Calculated properties

crystal	symmetry	case	theory	result
MoBe2	Fd-3m	(311) surface	GGA-PBEsol	surface energy per unit area 3.39 J/m²
NaLi2VO4	I-42m, no. 121	-	r2SCAN+U	modulus of rigidity 27 GPa; E 69 GPa
Be3WN4	Pmn2_1, no. 31	Cu interstitial	r2SCAN, against HSE06's band edges	depth of the defect's deepest level from the nearer band edge 1.04 eV
YPbSnGe	Cmcm, no. 63	-	DFT-LDA	modulus of rigidity 26 GPa; E 70 GPa
YCdGaGe	P-3m1	(0001) surface	r2SCAN meta-GGA	surface energy per unit area 0.73 J/m²
MnBe2P2	Pnnm, no. 58	-	HSE06 hybrid DFT	calculated electronic band gap 0.59 eV
Zn12Sn5Si7N24	P1, no. 1	Al dopant on a Si site	r2SCAN, against HSE06's band edges	acceptor energy level E_A measured from the top of the valence band 0.47 eV; depth of the defect's deepest level from the nearer band edge 0.47 eV
La2TaN2S2	I4/mmm	face: (0 0 1)	r2SCAN meta-GGA	weighted surface energy of the Wulff shape 0.72 J/m²; percentage of total facet area from the dominant form in the equilibrium morphology 57 %; equilibrium crystal shape (ECS) flatness 2.71; elongation of the Wulff polyhedron 1; equilibrium morphology sphericity 0.77; formation energy of a 5 nm nanoparticle -1.877 eV per atom